Task: estimate the r2SCAN meta-GGA result for Bi substituting for Ba (site 1 of 2) in BaTiO3 (space group C2221) (1 in 6).
Answer: substitution energy 5.8 eV

Task: estimate the DFT (PBEsol) result for the (111) facet of CmPd3 (space group Pm-3m) (film 7.1 angstroms in thickness) (remark: not the ground state).
Answer: mean distance to the nearest neighbour 2.828 Å, distance between the film's outermost nuclei 4.885 Å and shortest distance between two atoms 2.812 Å

Task: estimate the TM result for the (11-20) facet of SrNiCu2 (space group R-3m) (film 8.2 angstroms in thickness).
Answer: theoretical band gap 0.0 eV

Q: What does HISS give for an atomically thin sheet of GaSe2 (space group P-1) (4-layer-thick film)?
A: The theoretical band gap is 1.7 eV.

Task: estimate the DFT (PBEsol) result for SnPb5SeTe5 (space group Pm).
Answer: energy of formation -0.4 eV/atom

Task: estimate the HSE06 hybrid DFT result for ZrTi2NiSi4 (space group Pm).
Answer: density of states within about 0.4 eV of the Fermi level 0.385 states/eV per atom

Task: estimate the DFT-LDA result for the (11-20) facet of C40 tantalum disilicide (space group P6422) (film 5.6 angstroms in thickness).
Answer: density of states within about 0.2 eV of the Fermi level 0.594 states/eV per atom

Task: estimate the HSE06 hybrid DFT result for the (110) facet of B2 potassium fluoride (film 13.5 angstroms in thickness).
Answer: theoretical smallest direct gap 6.266 eV
Experiment gives bulk KF (rocksalt, Fm-3m) a band gap of 10.7 eV.

Task: estimate the PET-OMAD-S (machine-learned potential) result for NaLuSeS (space group P2/m).
Answer: energy of mixing from NaLuSe2 and NaLuS2 in the R-3m structure 5.271 meV/atom

Q: What does SevenNet-l3i5 (machine-learned potential) give for LuCu2O4 (space group I41/a)?
A: The energy of formation is -1.7 eV/atom.

Q: What does r2SCAN meta-GGA give for Ca4Co4BC3 (space group I4mm)?
A: The energy of formation is -0.2 eV/atom.

Task: estimate the DFT (PBEsol) result for ScHfPtPd (space group F-43m).
Answer: density of states within about 0.4 eV of the Fermi level 0.838 states/eV per atom

Q: What does RPA@r2SCAN give for Ga3BN4 (space group P-43m)?
A: The energy of mixing from GaN and BN in the F-43m structure is 213.3 meV/atom.

Q: What does SevenNet-0 (machine-learned potential) give for a neutral Ga vacancy in Pb3Ga3Ge2SbO14 (space group P321) (46-atom cell, from the pure elements)?
A: The defect formation energy is 7.5 eV.

Q: What does r2SCAN meta-GGA give for neutral tellurium on the zinc site (TeZn) (site 2 of 3) in Hg2Zn5Te7 (space group I-4m2) (28-atom supercell, elemental reference states)?
A: The defect formation energy is 2.7 eV.

Task: estimate the PBEsol+DMFT result for a thin film exposing the (110) face of VCoAs (thickness: approx. 8 Å, indexing: ordered cell).
Answer: theoretical band gap 0.0 eV